First-principles data

Q: What does r²SCAN give for a substitutional Te impurity at the As site (TeAs) in PtRb₄As₂ in R-3m (substitution level 1/8)?
A: The lattice parameter along the a axis is 5.879 angstrom, the unit-cell parameter c is 28.46 angstrom, the average nearest-neighbor distance at the doped site is 2.630 angstrom and the relative change in volume per atom is 1.171 %.

Task: estimate the r2SCAN+D3(BJ) result for Sr6AsPSb2 in Pmm2 (remark: doubtful: it includes the strain energy of another functional's geometry).
Answer: ΔH_mix relative to Sr₃AsSb (Pmmn) and Sr₃PSb (Pmmn) 0.914 meV/atom